Simulation summary

AgCu7 [P2/m]; DFT-PBEsol; heat of formation 0.05 eV/atom
Ir$_{3}$Pt$_{2}$Ag [Cm, #8]; DFT-PBEsol; heat of formation 0.14 eV/atom
Mo$_{3}$Si$_{5}$C$_{8}$ [P3m1, #156]; hybrid DFT (HSE06) (remark: doubtful: it includes the strain energy of another functional's geometry); heat of formation 0.19 eV/atom
Cu$_{3}$NiTe$_{4}$ [P-43m, #215]; SevenNet-l3i5 (machine-learned potential); heat of formation -0.06 eV/atom